Computed values

## ReCoSi (P-62m)
PBEsol+DMFT results
largest screened d-shell local moment in the paramagnetic phase: 0.219 μB
highest instantaneous on-site magnetic moment of the d electrons: 1.385 μB
mass enhancement factor: 1.301

## IrMn3Ag2 (Pm), -1% biaxial strain in the (001) plane
PBEsol+DMFT results
largest screened d-shell local moment in the paramagnetic phase: 3.685 μB
highest instantaneous on-site magnetic moment of the d electrons: 3.814 μB

## FeAg3C6N6 (P-31m)
PBEsol+DMFT results
largest screened d-shell local moment in the paramagnetic phase: 0.875 μB
highest instantaneous on-site magnetic moment of the d electrons: 1.638 μB

## Ba2CrNbO6 (Fm-3m), -1.6% uniaxial strain along [111]
PBEsol+DMFT results
remark: not the ground state
largest screened d-shell local moment in the paramagnetic phase: 2.875 μB
highest instantaneous on-site magnetic moment of the d electrons: 3.037 μB

## Li14MnCuO9 (P3), +2% biaxial strain in the (0001) plane
PBEsol+DMFT results
largest screened d-shell local moment in the paramagnetic phase: 4.718 μB
highest instantaneous on-site magnetic moment of the d electrons: 4.745 μB

## TiMo8 (I4/mmm)
PBEsol+DMFT results
largest screened d-shell local moment in the paramagnetic phase: 0.051 μB
highest instantaneous on-site magnetic moment of the d electrons: 1.751 μB
mass enhancement factor: 1.102

## TiWMoCo5 (Amm2)
PBEsol+DMFT results
largest screened d-shell local moment in the paramagnetic phase: 0.341 μB
highest instantaneous on-site magnetic moment of the d electrons: 1.753 μB
mass enhancement factor: 1.456

## AlNbCN (C2/m)
PBEsol+DMFT results
largest screened d-shell local moment in the paramagnetic phase: 0.063 μB
highest instantaneous on-site magnetic moment of the d electrons: 1.632 μB
mass enhancement factor: 1.070